First-principles data

Q: What does DFT (r2SCAN) give for Sr₂BiTaO₆ in Pmm2, no. 25 (4 GPa) (remark: doubtful)?
A: The conduction-band effective mass is 1.31 m₀.

Q: What does DFT (PBEsol) give for CaGeS₂ in R3̄m, no. 166?
A: The conduction-band effective mass is 0.28 m₀.